{"formula": "one Co atom on free-standing graphene with a hexavacancy (one ring removed)", "xc": "RPBE on r²SCAN+rVV10 geometries", "remark": "the same calculation in r2SCAN+rVV10 missed its lab check", "binding energy (at its deepest site, against the free atom, positive if bound) [eV]": 6.08, "energy relative to an adatom on the pristine sheet (at its deepest site) [eV]": -5.94}
{"formula": "thermal ALD of RhSi on Si-terminated MnP-type RhSi(011) (b < a < c) using Rh(CH2CHCH2)(CO)2 followed by SiCl4 and then H2", "case": "doses: 10 Pa for 2 s then 100 Pa for 10 s then 100 Pa for 10 s, with 5 s purges", "xc": "a mean-field microkinetic model on r²SCAN+rVV10//rev-vdW-DF2 (worse than guessing on published processes)", "remark": "this model missed its lab check; growth from the precursor alone may be false; the model has no sink for the precursor's carbon, so any that stays limits growth; self-limited growth, off the film's composition; not yet steady", "net Rh growth per cycle (200 °C) [atoms/nm²]": 0.72, "net Si growth per cycle (200 °C) [atoms/nm²]": 0.00}
{"formula": "pseudomorphic Zr/Mg(0001)", "xc": "rev-vdW-DF2", "remark": "the same calculation in r2SCAN+rVV10 missed its lab check on wetting", "energy per atom to add monolayer 1 from the unstrained bulk metal (negative if it wets) [eV]": 0.79, "energy per atom to add monolayer 2 from the unstrained bulk metal [eV]": -0.14, "energy per atom to add monolayer 3 from the unstrained bulk metal [eV]": 0.01, "change in surface energy from the first monolayer, against the bulk metal [J/m²]": 1.44, "binding energy per atom of the first monolayer against free atoms (positive if bound) [eV]": 5.56, "energy per atom to bury the first monolayer under the substrate's top layer [eV]": -0.47}
{"formula": "gas-phase reaction Hf(CH3O)3Cp + B(OH)(OSiH3)2 → Hf(OB(OSiH3)2)(CH3O)2Cp + CH3OH", "case": "second reactant: a molecular model of boron's hydroxyl; surface modeled: silica", "xc": "transition-state theory with Eckart tunneling on PW6B95-D3(BJ)//ωB97X-D3(BJ)", "remark": "not checked against measurements; overstated, as the saddle lies below the reactants", "log10 of the rate constant in cm³ molecule⁻¹ s⁻¹ (100 °C, high-pressure limit)": -16.1, "log10 of the rate constant in cm³ molecule⁻¹ s⁻¹ (200 °C, high-pressure limit)": -16.4, "log10 of the rate constant in cm³ molecule⁻¹ s⁻¹ (300 °C, high-pressure limit)": -16.6, "log10 of the rate constant in cm³ molecule⁻¹ s⁻¹ (400 °C, high-pressure limit)": -16.6}
{"formula": "initial complex formed between MoCl4 and CH3OH in the gas phase before protolytic cleavage to Mo(CH3O)Cl3 and HCl", "case": "S = 1", "xc": "ωB97M-V//ωB97X-D3(BJ)", "remark": "not checked against measurements", "enthalpy at 298 K relative to the separated reactants [kJ/mol]": -78.6}
{"formula": "B- and P-doped silica glass with B:P:Si = 3:2:14 (simulated as Si28B6P4O75)", "case": "reaction Si-O + HF → Si-F + H-O of one molecule with one Si-O bond, one representative site, d(Si–O) = 1.62 Å, ∠Si–O–Si = 143°, attacked Si bound to 4 O, leaving O to 2 Si", "xc": "r²SCAN+rVV10", "remark": "the glass is a bond-switching model; the highest of 2 saddles", "computed gap of the cell at Γ (at the transition state) [eV]": 5.70}
{"formula": "α-quartz SiO2", "sg": "P3_221", "case": "N-Cu pair (N_O–Cu_i), charge +1, spin 1/2, about C1 symmetry, nucleus: O with 2 Si at 1.64 to 1.67 Å and 1 Cu at 2.20 Å, 2.2 Å from the atom with the most spin", "xc": "DD-PBE0 on HSE06 geometries", "remark": "the sign means little, as η is near 1", "quadrupole coupling eQVzz/h of ¹⁷O [MHz]": -4.87}
{"formula": "β-SiC", "case": "vacant C site, 3C polytype, charge +1, spin 1/2, about Cs symmetry, nucleus: Si with 4 C at 1.88 to 1.89 Å, 5.44 Å from the atom with the most spin, mean of 4 alike", "xc": "PBEsol on HSE06 geometries", "remark": "not a gapped ground state in this method", "net spin on the atom (in its Voronoi cell) [electrons]": 0.008}
{"formula": "gaseous COCl2", "case": "name: carbonyl chloride", "xc": "PBE0-D3(BJ)//ωB97X-D3(BJ)", "vertical ionization energy [eV]": 11.58, "adiabatic ionization energy [eV]": 11.24}
{"formula": "corundum (Al2O3)", "case": "H at an interstitial site, M_tot = 1 μ_B at q = 0, M_tot = 0 μ_B at q = -1", "xc": "HISS + one-dimensional multiphonon theory with HSE06 coupling", "remark": "one charge is never the lowest (negative U); such values missed their lab check badly, and real capture can be far faster", "direct multiphonon capture cross-section at 300 K (electron capture at charge 0) [cm²]": 1.6e-15}
{"formula": "a-HfO2 with a surface OH coverage of 6.7 per nm²", "case": "reaction Mo(CO)6 → Mo(CO)5* + CO, 1.19 nm² surface unit cell", "xc": "optB88-vdW//r²SCAN+rVV10", "remark": "not checked against measurements; one patch of a glass that a learned potential made", "reaction energy (from the separated reactants to the adsorbed products) [eV]": -0.29, "reaction energy (from the separated reactants to the separated products) [eV]": 0.06, "desorption energy of the gaseous product [eV]": 0.35}
{"formula": "ZrO2 in the tetragonal P42/nmc structure with Cr replacing 18.8% of the cations, charge-balanced by vacancies on 4.69% of the O sites", "case": "0 GPa, Zr26Cr6O61 quasirandom supercell, single configuration", "xc": "HSE06 hybrid DFT", "remark": "not checked against measurements; the tetragonal cell is distorted, and is tetragonal only on average", "mean optical permittivity": 4.73}
{"formula": "gas-phase complex formed between Al(CH3)3 and SiF(OH)(OSiH3)2 before they react to yield Al(OSiF(OSiH3)2)(CH3)2 and CH4", "case": "singlet; second reactant: a molecular model of a silanol beside a fluoride; surface modeled: silica", "xc": "PW6B95-D3(BJ)//ωB97X-D3(BJ)", "remark": "not checked against measurements", "enthalpy at 298 K relative to the separated reactants [kJ/mol]": -71.9}
{"formula": "antipolar orthorhombic (Pbca) Hf0.5Zr0.5O2 with Sc on 6.25% of the cation sites and compensating vacancies on 1.56% of the O sites", "case": "stress-free, one quasi-random Hf15Zr15Sc2O63 cell", "xc": "DFT (PBEsol)", "remark": "not checked against measurements", "energy relative to the polar Pca21 phase [meV per formula unit]": -11.1}
{"formula": "thermal ALD of Al3Ta on Al-terminated Al3Ta(110) from Ta(N(CH3)2)5, then Al(C2H5)3", "case": "doses: 10 Pa for 2 s then 100 Pa for 10 s, with 5 s purges", "xc": "a mean-field microkinetic model on r²SCAN+rVV10//rev-vdW-DF2 (worse than guessing on published processes)", "remark": "this model missed its lab check; the model has no sink for the precursor's carbon, so any that stays limits growth; no growth of Al3Ta, with solid AlN favoured; that may be false, as this functional puts deposition too far uphill", "net Al growth per cycle (100 °C) [atoms/nm²]": 0.00, "net Ta growth per cycle (100 °C) [atoms/nm²]": 0.00}
{"formula": "m-ZrO2", "case": "H-O pair (H_i–O_i), charge 0, spin 1/2, about C1 symmetry, nucleus: Zr with 8 O at 2.10 to 2.40 Å, 2.21 Å from the atom with the most spin", "xc": "PBEsol on HSE06 geometries", "remark": "this charge is never the stable one; the sign means little, as η is near 1", "quadrupole coupling eQVzz/h of ⁹¹Zr [MHz]": -32.6}
{"formula": "amorphous Ga2O3", "case": "Ga atom (bonded to 4 O; 2.44 Å from the defect) at interstitial H (charge +1; as a hydroxyl; nearest metals Ga at 2.4 Å, Ga at 2.4 Å, Ga at 2.7 Å, Ga at 2.7 Å and Ga at 2.7 Å)", "xc": "HSE06 on r²SCAN geometries", "remark": "such values missed their lab check; a learned potential made the glass; the sign means little, as η is near 1", "quadrupole coupling C_Q of ⁷¹Ga [MHz]": -9.7}
{"formula": "amorphous oxide with a metal composition of In:Ga:Zn = 5:1:6", "case": "O atom (bonded to 1 In and 3 Zn; 3.46 Å from the defect) at an O vacancy holding one H (charge -1; as H on metal; the missing O was bonded to 2 In and 2 Zn; nearest metals Zn at 1.8 Å, In at 2.0 Å, Zn at 2.3 Å, In at 2.7 Å and In at 3.7 Å)", "xc": "HSE06 on r²SCAN geometries", "remark": "such values missed their lab check; a learned potential made the glass; it may ionize in a larger cell; metals trap two of the electrons, and in HSE06 such forms are almost never as stable as charge +1", "quadrupole coupling C_Q of ¹⁷O [MHz]": 3.21}
{"formula": "the gas-phase reaction Be(NEtMe)2 → Be(NEtMe) + NEtMe", "xc": "a collision-limit estimate on ωB97M(2)//PBE0-D3(BJ)", "remark": "not checked against measurements", "log10 of an upper bound on the high-pressure rate constant in s⁻¹ (200 °C)": -27.2, "log10 of an upper bound on the high-pressure rate constant in s⁻¹ (300 °C)": -19.0, "log10 of an upper bound on the high-pressure rate constant in s⁻¹ (400 °C)": -13.2}
{"formula": "amorphous oxide with a metal composition of In:Ga:Zn = 1:1:4", "case": "O atom (bonded to 1 In and 3 Zn; 2.28 Å from the defect) at interstitial H (charge +1; as a hydroxyl; nearest metals In at 2.5 Å, Zn at 2.5 Å, Zn at 2.5 Å, Zn at 2.7 Å and In at 2.8 Å)", "xc": "r2SCAN meta-GGA", "remark": "not checked against measurements; a learned potential made the glass; includes a lasting rearrangement of the glass; without the cell's charged background, about 0.2 eV higher per unit of positive charge; with the core hole its sign may differ", "initial-state O 1s binding-energy shift (relative to its element's mean in the defect-free film) [eV]": -0.30, "initial-state O 1s binding-energy shift (relative to the same atom without the defect) [eV]": -0.02}
{"formula": "Ti(N(CH3)2)Cp adsorbed on Si-terminated C49-TiSi2(021) (axes a < c < b)", "xc": "optB88-vdW//rev-vdW-DF2", "remark": "the same calculation in rev-vdW-DF2 missed its lab check; some starts fell apart, so it may be short-lived", "formation energy (against Ti(s), CH4(g), NH3(g) and H2(g)) [eV]": 4.27}
{"formula": "splitting of a free PH2F molecule into neutral PHF and H fragments", "xc": "CCSD(T)//ωB97X-D3(BJ)", "remark": "not checked against measurements", "bond dissociation energy at 0 K [eV]": 3.32}
{"formula": "bromine transfer from adsorbed Ta(NH)Br5 to the N-terminated ε-TaN(10-11) surface to form adsorbed Ta(NH)Br4", "xc": "RPBE//rev-vdW-DF2", "activation barrier from the adsorbed reactant [eV]": 0.00}
{"formula": "reaction Al(C2H5)3* + Ti(N(CH3)2)2Cl2* → Al(C2H5)3Cl* + Ti(N(CH3)2)2Cl* on Al-terminated γ-TiAl(110)", "xc": "rev-vdW-DF2", "remark": "close to its periodic image, so may depend on the cell's size; further bonds break past the saddle", "Ti-Cl distance in the transition state (breaking bond) [Å]": 3.58, "Al-Cl distance in the transition state (forming bond) [Å]": 2.98, "magnitude of the transition state's imaginary frequency (rigid slab) [cm-1]": 49, "net Bader charge on the adsorbate in the transition state [e]": -2.48, "zero-point correction to the forward barrier [eV]": 0.01}